- biaxially strained (+3.0%) clean Si(001)-(2×1), reaction SiH3CH3(g) → SiH2CH3* + H* (dissociative adsorption) at the two atoms of one dimer (bare Si and bare Si), surface cell area 2.51 nm²: transition-state theory on r2SCAN+rVV10 (remark: this method missed its lab check on barriers) log10 of the rate of crossing the barrier in s⁻¹ (from the gas at 1 Torr, per free site, 400 °C) 4.1, log10 of the rate of crossing the barrier in s⁻¹ (from the gas at 1 Torr, per free site, 600 °C) 3.6, log10 of the rate of crossing the barrier in s⁻¹ (from the gas at 1 Torr, per free site, 800 °C) 3.4, log10 of the rate of crossing the barrier in s⁻¹ (from the gas at 1 Torr, per free site, 1000 °C) 3.2, log10 of the rate constant of crossing the barrier in s⁻¹ (from the adsorbed state, 400 °C) 10.6, log10 of the rate constant of crossing the barrier in s⁻¹ (from the adsorbed state, 600 °C) 11.0
- hydroxylated α-cristobalite SiO2(101) surface with a single-silanol density of 4.9 OH/nm², etch step (*O)SiF3 + HCl(g) → *OH + SiClF3(g) (HCl breaking the last Si-O back bond; once the site has reacted with 2 HF), surface unit cell of 1.63 nm²: transition-state theory on RPBE//r2SCAN+rVV10 (remark: r2SCAN+rVV10 missed its lab check on barriers) log10 of the rate of crossing the barrier in s⁻¹ (from the gas at 1 Torr, per free site, 25 °C) -23.8, log10 of the rate of crossing the barrier in s⁻¹ (from the gas at 1 Torr, per free site, 250 °C) -12.8, log10 of the rate of crossing the barrier in s⁻¹ (from the gas at 1 Torr, per free site, 600 °C) -6.8, log10 of the rate constant of crossing the barrier in s⁻¹ (from the adsorbed state, 25 °C) -16.4
- (100)-oriented Si0.5Ge0.5 with a 2×1 surface whose dimer atoms each carry one Cl, etch step (*Ge)2(*SiCl)GeCl + HCl(g) → (*Ge)(*SiCl)GeCl2 + *GeH (HCl breaking the Ge-Ge back bond), attack on the 2.45 Å bond of Ge, initial distances to Cl, Ge, Ge and Si of 2.16, 2.44, 2.45 and 2.47 Å respectively, 1.22 nm² slab cell: transition-state theory on HSE06-D3(BJ)//r2SCAN+rVV10 with a ωB97M-V cluster correction (remark: r2SCAN+rVV10 missed its lab check on barriers; a lower path may exist; one random arrangement of the alloy) log10 of the rate of crossing the barrier in s⁻¹ (from the gas at 1 Torr, per free site, 25 °C) -29.1, log10 of the rate of crossing the barrier in s⁻¹ (from the gas at 1 Torr, per free site, 250 °C) -15.4, log10 of the rate of crossing the barrier in s⁻¹ (from the gas at 1 Torr, per free site, 600 °C) -8.0, log10 of the rate constant of crossing the barrier in s⁻¹ (from the adsorbed state, 25 °C) -22.7
- bare β-Si3N4(10-10), etch step *NH + HBr(g) → Br (on 1 Si) + *NH-H (HBr splitting its H-Br bond; once the site has reacted with 1 HBr), 1.32 nm² cell: transition-state theory on r2SCAN+rVV10 (remark: not checked against measurements; a barrierless path may exist) log10 of the rate of crossing the barrier in s⁻¹ (from the gas at 1 Torr, per free site, 600 °C) 4.3, log10 of the rate constant of crossing the barrier in s⁻¹ (from the adsorbed state, 25 °C) 11.2, log10 of the rate constant of crossing the barrier in s⁻¹ (from the adsorbed state, 250 °C) 11.5, log10 of the rate constant of crossing the barrier in s⁻¹ (from the adsorbed state, 600 °C) 11.6
- otherwise H-terminated Ge(110), reaction SbH3(g) → SbH2* + H* (dissociative adsorption) at two bonded surface atoms (bare Ge and bare Ge), surface cell area 1.36 nm²: transition-state theory on r2SCAN+rVV10 (remark: this method missed its lab check on barriers) log10 of the rate of crossing the barrier in s⁻¹ (from the gas at 1 Torr, per free site, 300 °C) 3.0, log10 of the rate of crossing the barrier in s⁻¹ (from the gas at 1 Torr, per free site, 400 °C) 2.9, log10 of the rate of crossing the barrier in s⁻¹ (from the gas at 1 Torr, per free site, 500 °C) 2.9, log10 of the rate constant of crossing the barrier in s⁻¹ (from the adsorbed state, 300 °C) 8.2, log10 of the rate constant of crossing the barrier in s⁻¹ (from the adsorbed state, 400 °C) 8.8, log10 of the rate constant of crossing the barrier in s⁻¹ (from the adsorbed state, 500 °C) 9.3
- hydroxylated m-HfO2(001), OH_br density = 7.6 nm⁻² (br = bridging), reaction O-H* + MoO2Cl2 → O-MoO2Cl* + HCl (first ligand exchange), surface cell area 1.06 nm²: transition-state theory on rev-vdW-DF2//r2SCAN+rVV10 (remark: r2SCAN+rVV10 missed its lab check on barriers; a lower path may exist) log10 of the rate of crossing the barrier in s⁻¹ (from the gas at 1 Torr, per free site, 400 °C) 1.3, log10 of the rate constant of crossing the barrier in s⁻¹ (from the adsorbed state, 100 °C) -7.0, log10 of the rate constant of crossing the barrier in s⁻¹ (from the adsorbed state, 200 °C) -2.5, log10 of the rate constant of crossing the barrier in s⁻¹ (from the adsorbed state, 300 °C) 0.4, log10 of the rate constant of crossing the barrier in s⁻¹ (from the adsorbed state, 400 °C) 2.4